Calculated properties

| compound | space group | method | result |
|---|---|---|---|
| trigonal ScMg₂Au₃ | P-3m1 | r²SCAN | ε2 at 0.5 eV excluding the intraband (Drude) term 158; ε2 at 0.75 eV excluding the intraband (Drude) term 61; ε2 at 1 eV excluding the intraband (Drude) term 29; ε2 at 1.25 eV excluding the intraband (Drude) term 18; ε2 at 1.5 eV excluding the intraband (Drude) term 11; ε2 at 2 eV excluding the intraband (Drude) term 8.9 |
| tetragonal Sr₂Pd₅Cu₂Sb | P4/mbm | r²SCAN | Fermi-level DOS projected onto Sr 4d orbitals (per eV per Sr atom) 0.10; Fermi-level DOS projected onto Pd 4d orbitals (per eV per Pd atom) 0.13; Fermi-level DOS projected onto Cu 3d orbitals (per eV per Cu atom) 0.048; Fermi-level DOS projected onto Sb 5s orbitals (per eV per Sb atom) 0.049; Fermi-level DOS projected onto Sb 5p orbitals (per eV per Sb atom) 0.42 |
| tetragonal Cr₃SnN | P-4m2 | r²SCAN | plasma energy 1.82 eV; RMS Fermi velocity 1.85 ×10⁵ m/s; ρ0λ product 30.2 ×10⁻¹⁶ Ω m²; ωp,min 1.38 eV; ωp,max 2.01 eV; ρλ product along the best axis 26.3 ×10⁻¹⁶ Ω m² |
| monoclinic La₃Pd₃Cu | C2/m | r²SCAN | average atomic basin volume of lanthanum from Bader analysis 23.3 Å3; average atomic basin volume of palladium from Bader analysis 26.7 Å3; average atomic basin volume of copper from Bader analysis 17.9 Å3 |
| WIrPt | Imm2 | r²SCAN | spectral position of the reflectivity minimum 650 nm; reflectance at the dip 58 % |
| LaIr2Ga2 | P4/nmm | r²SCAN | average atomic basin volume of lanthanum from Bader analysis 20.5 Å3; average atomic basin volume of iridium from Bader analysis 23.6 Å3; average atomic basin volume of gallium from Bader analysis 13.5 Å3 |
| tetragonal Li₂CeCoO₄ | I-42m | r²SCAN+U | cell volume per atom 11 A^3/atom |
| monoclinic YSe₃O₉ | Cc | r²SCAN | hole effective mass along [010] 8.0 m0; hole mass 2° off the c-axis 13 m0; mh at 2° to the (100) plane normal 40 m0 |
| trigonal Ba₃Sr₈Ca | P-31m | r²SCAN | shear elastic modulus 6.2 GPa; elastic modulus (E) 15.7 GPa; Poisson's ratio σ 0.26; ρ 2.75 g cm⁻³; hydrostatic bulk modulus 11.1 GPa; universal anisotropy index A^U 0.75 |
| GePO3F | P21/c | r²SCAN+rVV10 | electron effective mass at 21° from [10−1] 0.73 m0; electron effective mass along the b axis 0.84 m0; electron effective mass at 3° from [101] 0.94 m0 |
| C7H5O2I | P21 | r²SCAN+rVV10 | elastic constant C44 9.0 GPa; elastic constant C55 2.4 GPa; elastic constant C66 8.1 GPa; elastic constant C15 0.3 GPa; elastic constant C25 1.6 GPa; elastic constant C35 1.5 GPa |
| tetragonal Ni₆InTe₂ | I4mm | r²SCAN | elastic constant C11 178 GPa; elastic constant C12 81.6 GPa; elastic constant C13 95.9 GPa; elastic constant C33 170 GPa; elastic constant C44 62.3 GPa; elastic constant C66 59.6 GPa |
| monoclinic MgZr₂Nb | C2/m | r²SCAN | absorption cross section per unit volume of a small sphere in water from 400 to 700 nm 15 μm²/μm³; absorption cross section per unit volume of a small sphere in water from 700 to 1350 nm 4.0 μm²/μm³ |
| hexagonal MgRh₂ | P6₃/mmc | r²SCAN | spectral position of the reflectivity minimum 530 nm; reflectance at the dip 57 % |
| NiBrCl2 | P-1 | r²SCAN+U+rVV10 | μ_0M_s 0.24 T |
| orthorhombic V₆WCr₅ | Cmmm | r²SCAN | Fermi-level DOS projected onto V 3d orbitals (per eV per V atom) 0.91; Fermi-level DOS projected onto W 5d orbitals (per eV per W atom) 0.75; Fermi-level DOS projected onto Cr 3d orbitals (per eV per Cr atom) 0.94 |
| K2VBr6 | C2/m | r²SCAN+U+rVV10 | average vanadium spin moment with its induced spin polarisation included 1 Bohr magnetons |
| orthorhombic K₂CdF₄ | Pbam | r²SCAN with spin–orbit coupling | SOC-corrected r2SCAN band gap 4.86 eV |
| orthorhombic ScMnRu | Imma | r²SCAN | unscreened Drude plasma energy 3.74 eV; smallest principal value of unscreened ħω_p 3.06 eV; lowest plasmon frequency 9.18 eV; −ε′/ε″ (633 nm) 0.04; solar energy absorption of an opaque layer 39 %; daylight transmittance of a 10 nm film 19 % |
| orthorhombic Ca₃Ag₉Al₂ | Immm | r²SCAN | ε2 at 0.5 eV excluding the intraband (Drude) term 118; ε2 at 0.75 eV excluding the intraband (Drude) term 81; ε2 at 1 eV excluding the intraband (Drude) term 45; ε2 at 1.25 eV excluding the intraband (Drude) term 25; ε2 at 1.5 eV excluding the intraband (Drude) term 16; ε2 at 2 eV excluding the intraband (Drude) term 10 |
| tetragonal CsNa₂VSe₄ | I-42m | r²SCAN with spin–orbit coupling | spin-orbit splitting energy Δ0 of the valence band 0.19 eV; spin-orbit-induced spin splitting in the valence band 8 meV; linear-in-k valence-band spin-splitting parameter 0.15 eV Å; conduction-band spin splitting 0.00 meV |
| Sr4AlNbO8 | P21/c | r²SCAN | bulk modulus B 98 GPa |
| tetragonal C₁₆H₈In₂O₁₀ | I4₁22 | r²SCAN+rVV10 | effective mass of electrons 30.00 m0 |
| triclinic Bi₂ZnF₁₂ | P-1 | r²SCAN+rVV10 | average atomic basin volume of bismuth from Bader analysis 11.7 Å3; average atomic basin volume of zinc from Bader analysis 8.3 Å3; average atomic basin volume of fluorine from Bader analysis 14.0 Å3 |